First-principles data

According to DFT-r2SCAN, Al2InGaP3Sb (space group Amm2) has a hole effective mass (harmonic mean over directions) of 0.210 m_0, a G_Hill of 41.84 GPa, a Hill Young's modulus EH of 105.5 GPa, an In₃GaP₃Sb–Al₃GaP₃Sb mixing energy (Amm2 endmembers as reference) of -10.09 meV/atom, a Poisson's ratio from the Hill-averaged bulk and shear moduli of 0.261 and a Vickers hardness predicted by an empirical model of 6.318 GPa. At the r2SCAN+rVV10 level, the (10-10) surface of La3IrNi2Sn3 (space group P-62m) (12.8 Å film) shows a DOS within ~0.2 eV of EF of 0.475 states/eV per atom. At the PET-MAD-S 1.6 (machine-learned potential) level, Sn₂Si₅ (space group #12) shows a ΔEf of 0.12 eV atom⁻¹. At the DFT-PBEsol level, the (010) surface of AgGe2As3 (space group Cc) (6.1 Å film) shows a specific surface energy of 0.61 J/m2. According to rVV10, sulfur-site chlorine (ClS) in Hf₃SSe₃Te₂ (space group #156) (1-in-4 replacement) has a DOS within ~0.4 eV of EF of 0.286 states/eV per atom. At the r2SCAN+rVV10 level, iron-site copper (CuFe) (site 2 of 3) in Fe₃Pt₄Ni (space group #51) (1-in-12 replacement) (remark: doubtful: the cells may differ in a second way, such as a distortion that only some of them made, so their differences needn't come from the stated change) shows a DOS within ~0.4 eV of EF of 0.582 states/eV per atom. At the r2SCAN-L level, Mg₃Hf₂TiPd₆ (space group #65) (remark: doubtful: the cell and its end members may not have kept one structure) shows a MgHfPd₂–MgTiPd₂ mixing energy (P4/mmm endmembers as reference) of 1.318 meV/atom. At the TASK level, ZrSn2S5Se (space group Cm) (remark: doubtful) shows a hole effective mass (harmonic mean over directions) of 0.462 m_0.